First-principles data

Q: What does r2SCAN give for the recoil ejection of H from the surface of surface obtained by adding 18.2 H atoms per nm² to bare Cu(111) (outward normal impulse on an outermost hydrogen atom bound to the surface via 3 copper neighbors, 0.66 nm² simulation cell at 0 K) (remark: this method missed its lab check on differences between elements' cohesive energies)?
A: The frozen-atom removal energy (to take neutral H far away with every atom frozen) is 2.41 eV.

Q: What does PBEsol + Kubo-Greenwood give for randomly placed Mo vacancies in Mo2N (I41/amd) (6.2 per 100 lattice sites, or 9% of the Mo sites, atoms at rest, averaged over directions) (remark: not checked against measurements; the perfect host distorts too; even the perfect host changes shape in PBEsol, so it may not keep this structure)?
A: The residual resistivity is 139 μΩ cm and the residual resistivity per defect concentration is 22 μΩ cm per % of sites.